DFT results

Calculations on Al2CoCu [P4/mmm] with DFT (PBE) yield an electronic density of states near the Fermi level (within about 0.2 eV) of 0.483 states/eV per atom and a mean magnitude of the group velocity on the Fermi surface of 4.375 10⁵ m/s. Calculations on AgIrMoW [Pmm2] (constrained to the WMoIrCu lattice) with DFT (PBEsol) yield an avg. NN distance r_NN of 2.685 Å and an average nearest-neighbor distance at the 12-coordinate Ag site of 2.714 Å.